{"formula": "MoSeTe", "sg": "P-6m2", "case": "-3% biaxial strain in the (0001) plane", "xc": "rev-vdW-DF2", "atomic volume [A^3/atom]": 22}
{"formula": "ordered MgSe0.8Te0.2", "sg": "I-4m2", "xc": "PET-OMat-S (machine-learned potential)", "C44 [GPa]": 19.86, "ν_H": 0.345, "aggregate compressional wave velocity V_P [km s⁻¹]": 4.301, "transverse wave speed c_T in a polycrystalline solid [km s⁻¹]": 2.092, "θ_D from elastic constants [K]": 229.4}
{"formula": "ordered Cd0.75Zn0.25Cl2", "case": "freestanding sheet", "xc": "AM05", "E_vac − E_CBM [eV]": 3.4}
{"formula": "zincblende CdSe", "case": "at 2 GPa", "experiment": "CdSe (zincblende, F-43m) at ambient pressure: zone-centre TO phonon = 169 cm⁻¹ (300 K)", "xc": "DFT (PBEsol)", "remark": "without LO-TO splitting", "ω_max(Γ) [cm⁻¹]": 178}
{"formula": "MnO", "sg": "R-3m", "case": "-2% uniaxial strain along [11-20]", "xc": "DFT (PBEsol)", "magnetic moment per atom [Bohr magnetons per atom]": 0.0}
{"formula": "PtCoGeSi", "sg": "Pm", "xc": "DFT (PBEsol)", "average DOS within approximately ±0.2 eV of the Fermi level [states/eV per atom]": 0.256}
{"formula": "Hg3Mg3SeTe5", "sg": "P3m1", "xc": "DFT (r2SCAN)", "electron effective mass m* [m_e]": 0.07}
{"formula": "Ta4C3Si", "sg": "P63/mmc", "xc": "DFT (PBE)", "calculated band gap [eV]": 0.0}
{"formula": "WMoS4", "case": "sheet, +3% uniaxial strain in its plane, at right angles to a shortest lattice vector, other dimensions held", "xc": "DFT (PBE)", "calculated minimum direct band gap [eV]": 1.663}
{"formula": "ordered In0.25Sc0.75N", "sg": "P-6m2", "xc": "PBE+D3(BJ)-ATM", "atomic volume [A^3/atom]": 14}
{"formula": "ordered InSb0.5As0.5", "sg": "P-4m2", "xc": "SevenNet-0 (machine-learned potential)", "bulk modulus K [GPa]": 40}
{"formula": "In3Ga3S2Se4", "sg": "Cm", "xc": "r²SCAN+D3(BJ)", "atomic volume [A^3/atom]": 26}
{"formula": "NiAl2", "sg": "P-3m1", "case": "-2.4% uniaxial strain along [0001]", "xc": "EAM (force field)", "atomic volume [A^3/atom]": 13}
{"formula": "2H-SiC", "case": "started as wurtzite", "experiment": "SiC (hexagonal, P63mc): Young's modulus = 400 GPa (single crystal, whisker); SiC (α, P63mc): shear modulus = 178 GPa (ceramic, 298 K, sintered)", "xc": "EDIP (force field)", "G_Hill [GPa]": 152.3, "E_Hill [GPa]": 373.0, "C11 [GPa]": 437.0, "C12 [GPa]": 128.7, "C13 [GPa]": 112.2, "C33 [GPa]": 453.1}
{"formula": "CuCoNi2", "sg": "F-43m", "xc": "SevenNet-l3i5 (machine-learned potential)", "lowest optical phonon frequency at Γ (imaginary shown as negative) [cm⁻¹]": 167.3}
{"formula": "SiI4", "sg": "P-43m", "xc": "r²SCAN+D3(BJ)", "remark": "without LO-TO splitting", "ω_max(Γ) [cm⁻¹]": 386}
{"formula": "HfTaNb2N4", "sg": "P2/m", "case": "at 2.5 GPa", "xc": "PET-OMat-S (machine-learned potential)", "atomic volume [A^3/atom]": 11}
{"formula": "zinc-blende SiGe", "sg": "F-43m", "xc": "GFN1-xTB (tight binding)", "G_Hill [GPa]": 39.03, "E_Hill [GPa]": 100.0, "C11 [GPa]": 114.3, "C12 [GPa]": 57.34, "C44 [GPa]": 48.20}
{"formula": "BaSrBiCl", "sg": "P4/mmm", "xc": "DFT (r2SCAN)", "C44 [GPa]": 10.54, "ν_H": 0.246, "aggregate compressional wave velocity V_P [km s⁻¹]": 3.203, "transverse wave speed c_T in a polycrystalline solid [km s⁻¹]": 1.858, "θ_D from elastic constants [K]": 182.0}
{"formula": "InOBr", "sg": "Pmmn", "case": "+4.5% uniaxial strain along [010]", "xc": "PBE+D3(BJ)", "atomic volume [A^3/atom]": 22}
{"formula": "Mg2TiSiO6", "sg": "R3", "case": "+3% uniaxial strain along [0001]", "xc": "MACE-MPA-0 (machine-learned potential)", "remark": "without LO-TO splitting", "ω_max(Γ) [cm⁻¹]": 713}
{"formula": "ordered W0.25Mo0.75Te2", "sg": "Imm2", "case": "+0.75% uniaxial strain along [001]", "xc": "DFT (LDA)", "remark": "doubtful", "electron effective mass m* [m_e]": 0.56}
{"formula": "ordered Hf0.25Ti0.75O2", "sg": "P2/c", "case": "P2/c order with 50% unlike pairs", "xc": "DFT (PBE)", "remark": "doubtful: it includes the strain energy of another functional's geometry", "enthalpy of formation [eV/atom]": -3.2}
{"formula": "VSnSe4", "case": "freestanding sheet, +1% uniaxial strain along a shortest lattice vector", "xc": "DFT (PBE)", "remark": "doubtful", "spin polarization P close to the Fermi level [%]": 59.16, "maximum local spin moment [μB]": 0.953}